Simulation summary

The initial uptake of MoCl5 after the inhibitor aniline (100 Pa; a full layer wherever it stays) on bare WC(0001), ending in W versus amorphous SiO2 with 4.1 OH per nm² (precursor at 10 Pa) was studied in transition-state theory on rev-vdW-DF2//r²SCAN+rVV10 (no better than guessing on published processes) (remark: this method missed its lab check on sticking probabilities; first steps on ideal surfaces, not a film's selectivity; one patch of a glass that a learned potential made; the slab has a lower form; this approach missed its lab check on selectivity; uptake on SiO2 may be too low; uptake on WC(0001) is rough), where its log10 of the uptake rate on WC(0001) over that on SiO2 (250 °C) equals 2, its log10 of the uptake rate on WC(0001) over that on SiO2 (400 °C) equals 2.5 and its log10 of the uptake rate on WC(0001) over that on SiO2 (550 °C) equals 2.7.